Calculated properties

## CuCo$_2$Ni in P4/mmm, #123
MACE-MPA-0 (machine-learned potential) results
lowest optical phonon frequency at Γ (imaginary shown as negative): 144.9 cm⁻¹

## MgMn$_2$Se$_4$ in Fd$\bar{3}$m, #227
SevenNet-0 (machine-learned potential) results
lowest optical phonon frequency at Γ (imaginary shown as negative): 50.96 cm⁻¹

## WNi in P4/mmm, #123, -1.6% biaxial strain in the (001) plane
DFT-PBEsol results
lowest optical phonon frequency at Γ (imaginary shown as negative): 175.1 cm⁻¹

## hexagonal ZnS
DFT-PBE results
lowest optical phonon frequency at Γ (imaginary shown as negative): 70.25 cm⁻¹
mean clamped-ion dielectric constant: 5.869
n$_∞$ (orientational average): 2.423
Δn (n$_e$ − n$_o$): 0.025
experiment: ZnS (phase not stated): refractive index = 2.4 (at 532 nm); ZnS (wurtzite, P63mc): size of the birefringence = 0.02; ZnS (zincblende, F-43m): electronic permittivity = 5.07

## Ag2B in P42/mnm
PET-MAD-S 1.6 (machine-learned potential) results
lowest optical phonon frequency at Γ (imaginary shown as negative): 29.10 cm⁻¹

## LiH$_2$OCl in Cmcm, #63, +1.5% biaxial strain in the (100) plane
WC results
lowest optical phonon frequency at Γ (imaginary shown as negative): 81.63 cm⁻¹

## SrSn$_2$As$_2$ in R$\bar{3}$m, #166, -1.6% biaxial strain in the (0001) plane
revPBE+D3(BJ) results
lowest optical phonon frequency at Γ (imaginary shown as negative): 71.83 cm⁻¹

## LiAgCl$_2$ in R$\bar{3}$m, #166, -1.6% uniaxial strain along [1-100]
optB88-vdW results
lowest optical phonon frequency at Γ (imaginary shown as negative): 77.62 cm⁻¹

## In$_4$Al$_2$As$_5$Sb in P1, #1
PET-OMat-S+D3(BJ) (machine-learned potential) results
lowest optical phonon frequency at Γ (imaginary shown as negative): 21.21 cm⁻¹

## TiSi$_2$ in Fm$\bar{3}$m, #225
DFT-r2SCAN results
lowest optical phonon frequency at Γ (imaginary shown as negative): 214.7 cm⁻¹

## Al$_2$AsSb in P$\bar{4}$m2, #115
PBEsol+D3(BJ)+SOC results
lowest optical phonon frequency at Γ (imaginary shown as negative): 68.48 cm⁻¹

## CaMg$_2$Bi$_2$ in P$\bar{3}$m1, #164
PET-OMat-S (machine-learned potential) results
lowest optical phonon frequency at Γ (imaginary shown as negative): 52.29 cm⁻¹

## Zn$_2$SSe in P3m1, #156
DFT-PBE results
lowest optical phonon frequency at Γ (imaginary shown as negative): 44.12 cm⁻¹

## NiMn$_2$Zn in P4/mmm, #123
MACE-MPA-0 (machine-learned potential) results
lowest optical phonon frequency at Γ (imaginary shown as negative): 75.31 cm⁻¹

## Rb$_2$ClI in R$\bar{3}$m, #166
DFT-PBEsol results
lowest optical phonon frequency at Γ (imaginary shown as negative): 62.95 cm⁻¹

## orthorhombic LiMgN
DFT-PBEsol results
lowest optical phonon frequency at Γ (imaginary shown as negative): 164.1 cm⁻¹
mean clamped-ion dielectric constant: 5.072

## WO$_2$ in P4$_2$/mnm, #136, on the lattice of SnO2
PW91 results
lowest optical phonon frequency at Γ (imaginary shown as negative): -365.8 cm⁻¹

## YLuAl2O6 in I-42m
MACE-MPA-0 (machine-learned potential) results
lowest optical phonon frequency at Γ (imaginary shown as negative): -196.0 cm⁻¹

## ScInN2 in P4/mmm, +1.2% uniaxial strain along [110]
PET-OMat-S (machine-learned potential) results
lowest optical phonon frequency at Γ (imaginary shown as negative): 127.8 cm⁻¹

## polar orthorhombic ZrO$_2$, -1% biaxial strain in the (001) plane
PET-OMAD-S (machine-learned potential) results
lowest optical phonon frequency at Γ (imaginary shown as negative): 114.4 cm⁻¹

## GaBP$_2$ in P$\bar{4}$m2, #115
DFT-PBE results
lowest optical phonon frequency at Γ (imaginary shown as negative): 167.6 cm⁻¹

## Ti<sub>2</sub>KCP in No. 99, -2.25% biaxial strain in the (110) plane
DFT (LDA) results
lowest optical phonon frequency at Γ (imaginary shown as negative): 93.37 cm⁻¹

## Li3Ag in Fm-3m, +2.4% biaxial strain in the (001) plane
DFT-PBEsol results
lowest optical phonon frequency at Γ (imaginary shown as negative): 168.6 cm⁻¹

## sulvanite-type Cu$_3$VSe$_4$
MACE-MPA-0+D3(BJ) (machine-learned potential) results
lowest optical phonon frequency at Γ (imaginary shown as negative): 68.80 cm⁻¹